Calculated properties

We ran r2SCAN+D3(BJ)-ATM on Zn₂CdMgS₄ in I-42m and found that its mean electron effective mass is 0.21 m_e.
We ran DFT (PBEsol) on CdNaRbO₂ in C2/m and found that its mean electron effective mass is 0.27 m_e.
When Sr3Y4O9 in R3 is calculated with BLYP, the mean electron effective mass is 0.45 m_e.
We ran rVV10 on CdPbSe₂ in P3m1 and found that its mean electron effective mass is 0.12 m_e.
When YHBr₂ in P6₃/mmc is calculated with HSE06+D3(BJ), the mean electron effective mass is 0.90 m_e.
We ran mBJ on RbNa2CuS2 in I4/mmm and found that its mean electron effective mass is 0.53 m_e.
When Sn₂LiNaBr₆ in R3 is calculated with HISS+SOC, the mean electron effective mass is 1.15 m_e.
We ran TASK on Ag₂SiS₂Te in Imm2 and found that its mean electron effective mass is 0.32 m_e.
When MgGeTeO6 in P312 is calculated with AK13, the mean electron effective mass is 0.56 m_e.
When TiSnO₃ in P2₁/m is calculated with TASK (remark: doubtful), the mean electron effective mass is 2.72 m_e.
When Sc₂Ge₂S₇ in C2/m is calculated with DFT (r2SCAN), the mean electron effective mass is 0.29 m_e.
We ran LAK on BiCdBaH in P3m1 and found that its mean electron effective mass is 0.08 m_e.
We ran DFT (PBEsol) on In₄Sr₂BaO₉ in R32 and found that its mean electron effective mass is 0.29 m_e.
When SrLi₄N₂ in I4₁/amd is calculated with DFT (PBEsol), the mean electron effective mass is 0.27 m_e.
We ran DFT (PBEsol) on TlRbCs₂Cl₄ in I4/mmm and found that its mean electron effective mass is 0.69 m_e.
We ran mBJ on In₂ZnSe₄ in P-42m and found that its mean electron effective mass is 0.20 m_e.
When Na2Ga2TeSe3 in C2 is calculated with HISS, the mean electron effective mass is 0.23 m_e.
We ran r2SCAN+D3(BJ) on BiTeS₂ in C2 (remark: doubtful) and found that its mean electron effective mass is 0.36 m_e.
We ran DFT (r2SCAN) on Al₂SiSe in I-42d and found that its mean electron effective mass is 0.36 m_e.
We ran optB88-vdW on PbBaCl₄ in P4/mmm and found that its mean electron effective mass is 0.45 m_e.
When K₃CsFr₂Br₆ in C2/m is calculated with DFT (PBEsol), the mean electron effective mass is 0.35 m_e.
We ran DFT (r2SCAN) on Ga₄SrBaO₈ in F-43m and found that its mean electron effective mass is 0.30 m_e.
We ran DFT (PBEsol) on CsBrF₂ in P6₃/mmc and found that its mean electron effective mass is 1.17 m_e.
We ran DFT (r2SCAN) on HfBaN₂O₈ in C2/m (remark: doubtful) and found that its mean electron effective mass is 1.40 m_e.